Computed values

When substitutional aluminum on the iron site in cubic Fe-Ir compound FeIr3 [Pm-3m] (1 out of 8) is calculated with r2SCAN-L, the density of states within about 0.4 eV of the Fermi level is 1.019 states/eV per atom, the spin polarisation near the Fermi level is 22.48 %, the net spin moment of the cell is 23.06 μB and the largest spin moment on one atom is 2.909 μB.
We ran HISS on substitutional lead on the indium site in trigonal Mg-Rh-In compound MgRh3In2 [P-3m1] (1 out of 12) and found that its density of states within about 0.4 eV of the Fermi level is 0.195 states/eV per atom.
When substitutional nickel on the titanium site in GdFeO3-type lanthanum titanium trioxide (1 out of 8) is calculated with hybrid DFT (HSE06) (remark: doubtful: the cell isn't fully relaxed), the density of states within about 0.4 eV of the Fermi level is 0.003 states/eV per atom, the net spin moment of the cell is 2 μB and the largest spin moment on one atom is 1.740 μB.
When orthorhombic ZrMoSi4C6 [Pmm2] is calculated with DFT (PBEsol), the density of states within about 0.4 eV of the Fermi level is 0.191 states/eV per atom.
We ran HSEsol on substitutional europium on the calcium site in tetragonal Ca-Pd-Bi compound CaPd6Bi [P4/mmm] (1 out of 4) and found that its density of states within about 0.4 eV of the Fermi level is 0.343 states/eV per atom, its spin polarisation near the Fermi level is 22.37 %, its net spin moment of the cell is 6.851 μB and its largest spin moment on one atom is 6.774 μB.
When a neutral germanium vacancy in tetragonal BaMg2AgGe (barium magnesium silver germanide) [I4mm] (25 atoms per supercell) is calculated with vdW-DF-cx, the density of states within about 0.4 eV of the Fermi level is 0.478 states/eV per atom.
We ran DFT (PBEsol) on substitutional manganese on the iron site (site 1 of 3) in tetragonal Ti-Fe-Pd compound Ti4Fe3Pd [P4/mmm] (1 out of 12) and found that its density of states within about 0.4 eV of the Fermi level is 0.867 states/eV per atom, its spin polarisation near the Fermi level is 7.27 %, its net spin moment of the cell is 0.896 μB and its largest spin moment on one atom is 0.403 μB.
We ran MS-B86bl on trigonal Pt-Cu compound Pt2Cu [P3m1] and found that its density of states within about 0.4 eV of the Fermi level is 0.821 states/eV per atom.
When a neutral tantalum antisite on the hafnium site in trigonal HfTaSSe3 [P3m1] (24 atoms per supercell) is calculated with HSE06+D3(BJ), the density of states within about 0.4 eV of the Fermi level is 0.359 states/eV per atom.
We ran vdW-DF-cx+U+SOC on orthorhombic Eu-Ir-Pt compound EuIrPt [Imma] and found that its density of states within about 0.4 eV of the Fermi level is 0.982 states/eV per atom, its largest spin moment on one atom is 6.670 μB and its largest orbital moment on one atom, in size is 0.097 μB.
When substitutional zinc on the silver site in tetragonal Hf-Zr-Ag compound HfZrAg [P4/nmm] (1 out of 8) is calculated with DFT (PBEsol), the density of states within about 0.4 eV of the Fermi level is 0.880 states/eV per atom.
When the neutral carbon self-interstitial in trigonal Ti4V2C3N3 [P3m1] (48 atoms per supercell) is calculated with HSEsol, the density of states within about 0.4 eV of the Fermi level is 0.302 states/eV per atom.
We ran optB86b-vdW on germanium at a substitutional site (site 1 of 2) in cubic aluminium (Al) [P4_132] (1 out of 40) (remark: doubtful) and found that its density of states within about 0.4 eV of the Fermi level is 0.387 states/eV per atom.
When tetragonal Sc-Pd-Au compound Sc5Pd2Au [I4/mcm] is calculated with hybrid DFT (HSE06), the density of states within about 0.4 eV of the Fermi level is 0.717 states/eV per atom.
We ran DFT (LDA) on substitutional nickel on the gold site in hexagonal Ca-Au-Al compound CaAu2Al [P6_3/mmc] (dopant: Ni, 6.25%) and found that its density of states within about 0.4 eV of the Fermi level is 0.420 states/eV per atom.
When a neutral ruthenium vacancy (site 3 of 4) in orthorhombic Ta-Nb-Ru-Co compound TaNbRu4Co2 [Pmm2] (32 atoms per supercell) is calculated with DFT (PBEsol), the density of states within about 0.4 eV of the Fermi level is 1.123 states/eV per atom.
We ran HSE03 on Cr3Si-type Nb3Pt and found that its density of states within about 0.4 eV of the Fermi level is 0.951 states/eV per atom.
When the neutral nitrogen self-interstitial in tetragonal Ca4Pd2N (calcium palladium nitride) [I4/mmm] (35 atoms per supercell) is calculated with DFT (LDA), the density of states within about 0.4 eV of the Fermi level is 0.346 states/eV per atom.
We ran WC on a neutral copper interstitial defect in triclinic Rb4Fe2S5 (rubidium iron sulfide) [P-1] (44 atoms per supercell) (remark: not the ground state) and found that its density of states within about 0.4 eV of the Fermi level is 0.385 states/eV per atom, its spin polarisation near the Fermi level is 46.52 %, its net spin moment of the cell is 28.89 μB and its largest spin moment on one atom is 3.231 μB.
When substitutional antimony on the vanadium site in A15 V3Ir (1 out of 24) is calculated with r2SCAN+D3(BJ)+SOC, the density of states within about 0.4 eV of the Fermi level is 0.730 states/eV per atom.
We ran DFT (PBEsol) on monoclinic Y-Ir compound Y5Ir3 [Cc] and found that its density of states within about 0.4 eV of the Fermi level is 0.739 states/eV per atom.
We ran HISS on substitutional tantalum on the niobium site in rhombohedral Nb-Mo compound NbMo7 [R-3m] (1 out of 4) and found that its density of states within about 0.4 eV of the Fermi level is 0.371 states/eV per atom.
We ran SOGGA on NiPS [P21/c] and found that its density of states within about 0.4 eV of the Fermi level is 0.566 states/eV per atom.
When rhombohedral Ca-Ag-In-Ga compound Ca4Ag2InGa [R-3m] is calculated with HSE12s, the density of states within about 0.4 eV of the Fermi level is 0.542 states/eV per atom.